Simulation summary

* ZnI2, sheet: r²SCAN electron affinity (EA) 3.04 eV
* zinc-blende GaP in F-43m, (110) surface, 11.6 Å film: HSE06@PBE electron affinity (EA) 3.97 eV; vs experiment: electron affinity 3.45 eV (single crystal, (110) face, cleaved surface, approximate preliminary value, photoemission)
* Ge in P43212, (001) surface, 7.2 Å film, hydrogen-capped: GGA-PBE electron affinity (EA) 3.75 eV
* (100)-oriented tetragonal ordered Sn<sub>0.5</sub>Si<sub>0.5</sub>O<sub>2</sub> surface in #113, film thickness 4.5 Å: HSE06@PBE electron affinity (EA) 4.86 eV